{"compound": "α-cristobalite SiO2(101) with 4.9 single silanols per nm²", "system": "reaction O-[C3H9Si]* + Ru(EtCp)2 → O-Ru(EtCp)* + [C3H9Si]EtCp (Ru(EtCp)2 = bis(ethylcyclopentadienyl)ruthenium) at a full inhibitor layer of (dimethylamino)trimethylsilane (bound by SiMe3(NMe2) + H* → SiC3H9* + C2H7N; 2.5 per nm²), less one molecule per cell,, 1.63 nm² cell", "method": "r²SCAN+rVV10", "remark": "not checked against measurements; a higher saddle may lie on the way; from a constrained structure, not a true saddle", "transition-state energy relative to the separated reactants [eV]": 2.73, "reaction barrier from the adsorbed state [eV]": 3.58}
{"compound": "amorphous Si3N4 with 4.3 NH2 and 4.3 NH per nm²", "system": "reaction N-H* + MoCl5 → N-MoCl4* + HCl at a full inhibitor layer of methanesulfonic acid (bound by MeSO3H + NH2* → CH3SO3* + NH3; 3.4 per nm²), 1.16 nm² cell", "method": "optB88-vdW//r²SCAN+rVV10", "remark": "not checked against measurements; an unconfirmed saddle; its edge-sharing tetrahedra may be unusually reactive; one patch of a glass that a learned potential made; the slab has a lower form", "transition-state energy relative to the separated reactants [eV]": 1.22, "reaction barrier from the adsorbed state [eV]": 2.11, "TS energy on the inhibited surface relative to that on the uninhibited surface, each at its best site [eV]": 2.24}
{"compound": "bare Ru(0001)", "system": "reaction Ta(NMe2)5 → C10H29N5Ta* + H* (by C-H scission; Ta(NMe2)5 = pentakis(dimethylamido)tantalum) at a full inhibitor layer of (dimethylamino)trimethylsilane (bound by SiMe3(NMe2) → SiC5H14N* + ½ H2; 1.9 per nm²), less one molecule per cell,, 1.57 nm² cell", "method": "optB88-vdW//r²SCAN+rVV10", "remark": "not checked against measurements", "transition-state energy relative to the separated reactants [eV]": -0.80, "reaction barrier from the adsorbed state [eV]": 0.75, "TS energy on the inhibited surface relative to that on the uninhibited surface, each at its best site [eV]": 0.51, "final-state energy with products adsorbed, relative to reactants at infinite separation [eV]": -1.53}